Calculated properties

DFT-LDA predicts that a (11$\bar{2}$0)-oriented SrHfP$_{2}$ surface (#160) (11.5 Å film) (remark: doubtful: it includes the strain energy of another functional's geometry) has a surface energy γ of 1.2 J m⁻².
HSE06 hybrid DFT predicts that the (010) surface of Ag2GeTe3 (Cmc21) (7.6 Å film) has an average nearest-neighbor distance ⟨d$_{NN}$⟩ of 2.607 Å, a film thickness (nucleus to nucleus) of 5.093 Å and a smallest interatomic separation of 2.463 Å.